[DFT-r2SCAN] CaScAu2Si2 [P-6m2]: unscreened Drude plasma energy = 4.02 eV, lowest principal unscreened plasma frequency = 3.85 eV, lowest plasmon energy = 12.90 eV, α_s (opaque sample) = 50 %, luminous transmittance of a 10 nm thick film = 31 %, width of the energy range where the principal components of Re ε differ in sign = 0.00 eV
[DFT-r2SCAN] HfTiMoRh [P4mm]: unscreened Drude plasma energy = 4.57 eV, lowest principal unscreened plasma frequency = 4.20 eV, lowest plasmon energy = 12.71 eV, α_s (opaque sample) = 38 %, luminous transmittance of a 10 nm thick film = 19 %, width of the energy range where the principal components of Re ε differ in sign = 0.00 eV
[DFT-r2SCAN] intermetallic BaCa2Ga2Al2 [No. 166]: unscreened Drude plasma energy = 2.92 eV, lowest principal unscreened plasma frequency = 2.27 eV, lowest plasmon energy = 11.27 eV, α_s (opaque sample) = 51 %, luminous transmittance of a 10 nm thick film = 18 %, width of the energy range where the principal components of Re ε differ in sign = 0.00 eV
[DFT-r2SCAN] Ru6Al5As [Immm]: unscreened Drude plasma energy = 5.81 eV, lowest principal unscreened plasma frequency = 5.09 eV, α_s (opaque sample) = 41 %, luminous transmittance of a 10 nm thick film = 47 %, average interband contribution to Im(ε) in the 800–2500 nm range = 11
[DFT-r2SCAN] intermetallic LaGa2Sn [No. 123]: unscreened Drude plasma energy = 6.65 eV, lowest principal unscreened plasma frequency = 6.49 eV, lowest plasmon energy = 13.35 eV, plasmonic figure of merit −ε′/ε″ at 633 nm = 0.75, α_s (opaque sample) = 27 %, luminous transmittance of a 10 nm thick film = 19 %
[DFT-r2SCAN] intermetallic RuCuZn4 [No. 65]: unscreened Drude plasma energy = 4.71 eV, lowest principal unscreened plasma frequency = 3.83 eV, lowest plasmon energy = 13.37 eV, plasmonic figure of merit −ε′/ε″ at 633 nm = 0.01, α_s (opaque sample) = 44 %, luminous transmittance of a 10 nm thick film = 33 %
[DFT-r2SCAN] intermetallic Li8Hg2In [No. 166]: unscreened Drude plasma energy = 5.73 eV, lowest principal unscreened plasma frequency = 5.25 eV, lowest plasmon energy = 10.09 eV, plasmonic figure of merit −ε′/ε″ at 633 nm = 3.5, α_s (opaque sample) = 19 %, luminous transmittance of a 10 nm thick film = 63 %
[DFT-r2SCAN] Sc3InO2 (scandium indium oxide) [No. 59]: unscreened Drude plasma energy = 1.73 eV, lowest principal unscreened plasma frequency = 1.05 eV, lowest plasmon energy = 9.26 eV, α_s (opaque sample) = 52 %, luminous transmittance of a 10 nm thick film = 25 %, width of the energy range where the principal components of Re ε differ in sign = 0.00 eV